First-principles data

r2SCAN predicts that MgZn2Al [P4/mmm, tetragonal] has a width of the hyperbolic frequency range of 0.00 eV and an average interband dielectric loss factor ε″ over the 800–2500 nm band of 44.

r2SCAN gives Hf5Rh4Zn [P4/mmm, tetragonal] an average QTAIM charge of Hf of 1.52 e, an average QTAIM charge of Rh of -1.64 e and an average QTAIM charge of Zn of -1.04 e.

r²SCAN+rVV10 shifted to the HSE06 gap predicts that C20H40Ag2N2O6S8 [P-1, triclinic] has a refractive index n (λ → ∞) of 1.78, an ε_inf of 3.17, an index of refraction n for 589 nm light of 1.81, a zero-frequency electronic birefringence Δn(0) of 0.081, a 589 nm birefringence of 0.087 and an Abbe number V_d of 39.

r2SCAN predicts that La2Pt3Zn [Fmmm, orthorhombic] has a density of states at the Fermi level with spin-orbit coupling of 0.61 per eV per atom and a cohesive energy including spin-orbit coupling of 5.12 eV/atom.

r2SCAN gives Ti6IrZn [Pm-3, cubic] a number of electrons in occupied 3d states per Ti atom of 3.0, a titanium 3d band centre (filled states only, Fermi level at zero) of -1.39 eV, a number of electrons in occupied 5d states per Ir atom of 8.0, an iridium 5d band centre (filled states only, Fermi level at zero) of -3.17 eV, a number of electrons in occupied 3d states per Zn atom of 9.9 and a zinc 3d band centre (filled states only, Fermi level at zero) of -7.11 eV.

r2SCAN predicts that LaYO2Se [P21/m] has an electron band mass of 1.10 m₀.

r²SCAN+U predicts that manganese(III) orthophosphate [C2/c, monoclinic] has an avg. Bader vol. (Mn) of 8.2 Å3, an avg. Bader vol. (P) of 2.8 Å3 and an avg. Bader vol. (O) of 13.8 Å3.

r2SCAN gives Sc6Zn5Ga [Cmmm, orthorhombic] a V/N of 18.5 A^3/atom.

r2SCAN gives HfAuZn4 [P6/mmm] a density of states at the Fermi level with spin-orbit coupling of 0.35 per eV per atom.

r2SCAN gives La2IrGa [P21/m, monoclinic] a gallium electric field gradient (V_zz) of 4.17 ×10²¹ V/m², a gallium electric field gradient (EFG) asymmetry parameter of 0.58, a magnitude of the Ga quadrupole coupling constant of 17.2 MHz and a highest pure quadrupole resonance frequency of gallium of 9.08 MHz.

r2SCAN predicts that Sc6IrCu5 [Cmmm, orthorhombic] has a density of states at the Fermi level with spin-orbit coupling of 0.64 per eV per atom and a cohesive energy including spin-orbit coupling of 4.59 eV/atom.

r2SCAN predicts that Ru2AuZn9 [P4/mmm, tetragonal] (remark: metallic, and in good metals electrons carry most of the heat) has a ratio of bulk to shear moduli (K/G) of 2.94, a longitudinal wave speed c_L of 4.53 km s⁻¹, a sound velocity v_T (shear mode) of 2.19 km s⁻¹, a v_m of 2.46 km s⁻¹, a Debye temperature of 305 K and an amorphous limit of the lattice thermal conductivity of 0.86 W m⁻¹ K⁻¹.